DFT results

- CoPtAs (F-43m), lattice parameters set to CoNiAs values: MS-B86bl density of states within about 0.2 eV of the Fermi energy 0.470 states/eV per atom, mean carrier speed at the Fermi energy 4.352 10⁵ m/s, spin polarization near the Fermi level 60.39 %, largest on-site spin moment 0.387 Bohr magnetons
- ordered Al0.5Ga0.5Br3 (Fm-3m): LDA density of states within about 0.2 eV of the Fermi energy 0.532 states/eV per atom
- NbReSTe3 (P3m1): LDA (VWN) density of states within about 0.2 eV of the Fermi energy 0.977 states/eV per atom
- HfWCSi (R3m), under 5 GPa: r²SCAN (remark: doubtful: the average over energy may be far from the value at the Fermi level itself, and can even change the other way) density of states within about 0.2 eV of the Fermi energy 0.250 states/eV per atom
- rock-salt InP (Fm-3m), -1.5% biaxial strain in the (001) plane: HSE density of states within about 0.2 eV of the Fermi energy 0.400 states/eV per atom, mean carrier speed at the Fermi energy 8.277 10⁵ m/s, strain energy per atom 4.484 meV atom⁻¹, average in-plane stress (tensile positive) -2.620 GPa
- Ta3Mo5 (Imm2), at 2 GPa: vdW-DF2 density of states within about 0.2 eV of the Fermi energy 0.495 states/eV per atom
- Sc2Rh4ZnAl (R-3m): MS-B86bl density of states within about 0.2 eV of the Fermi energy 0.325 states/eV per atom
- BaRhIrSn2 (P4/nmm): GGA-PBEsol (remark: doubtful: the k-mesh, or the interpolation on it, may be too coarse) density of states within about 0.2 eV of the Fermi energy 0.662 states/eV per atom